Calculated properties

- hcp Mg (space group P63/mmc): r2SCAN modulus of rigidity 22.3 GPa, elastic modulus (E) 56.3 GPa, Poisson's ratio σ 0.26, mass density 1.79 g/cc, K 39.8 GPa, universal anisotropy index A^U 0.08; vs measured: shear modulus = 16.5 GPa (cast), Young's modulus = 44 GPa (tensile), Poisson's ratio = 0.29 (hcp, polycrystal), density = 1.74 g/cm³ (hex), bulk modulus = 34 GPa (polycrystal, 293 K)
- triclinic MnF3 (space group P-1): r2SCAN+U modulus of rigidity 20.3 GPa, elastic modulus (E) 48.1 GPa, Poisson's ratio σ 0.19, mass density 3.58 g/cc, K 24.0 GPa, universal anisotropy index A^U 3.7; vs measured: density = 3.66 g/cm³ (triclinic, distorted rhombohedral, powder, X-ray diffraction)
- tetragonal Nb2Pt9Zn (space group P4/mmm): r2SCAN modulus of rigidity 103 GPa, elastic modulus (E) 271 GPa, Poisson's ratio σ 0.32, mass density 18 g/cc, K 252 GPa, universal anisotropy index A^U 0.28
- YTaO2(TeO3)2 (space group Cmce): r2SCAN modulus of rigidity 48.5 GPa, elastic modulus (E) 121 GPa, Poisson's ratio σ 0.25, mass density 6.52 g/cc, K 75.3 GPa, universal anisotropy index A^U 0.73
- trigonal Ti3InCN (space group P-3m1): r2SCAN modulus of rigidity 120 GPa, elastic modulus (E) 290 GPa, Poisson's ratio σ 0.21, mass density 6.04 g/cc, K 168 GPa, universal anisotropy index A^U 0.05
- monoclinic AgCoSe4 (space group P2/m): r2SCAN modulus of rigidity 33.0 GPa, elastic modulus (E) 80.9 GPa, Poisson's ratio σ 0.23, mass density 6.45 g/cc, K 46.7 GPa, universal anisotropy index A^U 0.89
- monoclinic TiV3O9 (space group Cc): r2SCAN+U modulus of rigidity 29.0 GPa, elastic modulus (E) 70.6 GPa, Poisson's ratio σ 0.22, mass density 2.85 g/cc, K 39.8 GPa, universal anisotropy index A^U 0.79
- ZrNiPt2 (space group P4/mmm): r2SCAN modulus of rigidity 102 GPa, elastic modulus (E) 265 GPa, Poisson's ratio σ 0.30, mass density 14.7 g/cc, K 223 GPa, universal anisotropy index A^U 0.19
- La5CoBi2 (space group Pbam): r2SCAN+rVV10 modulus of rigidity 26.4 GPa, elastic modulus (E) 66.8 GPa, Poisson's ratio σ 0.27, mass density 7.70 g/cc, K 45.6 GPa, universal anisotropy index A^U 0.49
- tetragonal LaInSb2 (space group P4/mmm): r2SCAN+rVV10 modulus of rigidity 18.2 GPa, elastic modulus (E) 49.5 GPa, Poisson's ratio σ 0.36, mass density 7.48 g/cc, K 59.0 GPa, universal anisotropy index A^U 1.8
- FeS6F2 (space group P-1): r2SCAN+rVV10 modulus of rigidity 13.4 GPa, elastic modulus (E) 33.6 GPa, Poisson's ratio σ 0.26, mass density 2.86 g/cc, K 21.2 GPa, universal anisotropy index A^U 2.8
- rhombohedral K2Ge(IO3)6 (space group R-3): r2SCAN modulus of rigidity 21.8 GPa, elastic modulus (E) 52.5 GPa, Poisson's ratio σ 0.21, mass density 4.86 g/cc, K 29.1 GPa, universal anisotropy index A^U 0.57
- hexagonal SrAl12O19 (space group P6_3mc): r2SCAN modulus of rigidity 126 GPa, elastic modulus (E) 314 GPa, Poisson's ratio σ 0.25, mass density 4.02 g/cc, K 201 GPa, universal anisotropy index A^U 0.15
- monoclinic Bi3FeMo2O12: r2SCAN+U modulus of rigidity 38.1 GPa, elastic modulus (E) 99.0 GPa, Poisson's ratio σ 0.30, mass density 7.11 g/cc, K 80.1 GPa, universal anisotropy index A^U 0.55; vs measured: Bi3FeMo2O12 (phase not stated): density = 7.16 g/cm³ (monoclinic, Fe and Mo ordered, powder X-ray diffraction)
- hexagonal YAl5 (space group P6_322): r2SCAN modulus of rigidity 42.5 GPa, elastic modulus (E) 109 GPa, Poisson's ratio σ 0.28, mass density 3.37 g/cc, K 83.4 GPa, universal anisotropy index A^U 0.36
- BaSm2O4 (space group Pnma): r2SCAN modulus of rigidity 55.7 GPa, elastic modulus (E) 143 GPa, Poisson's ratio σ 0.29, mass density 7.19 g/cc, K 110 GPa, universal anisotropy index A^U 0.15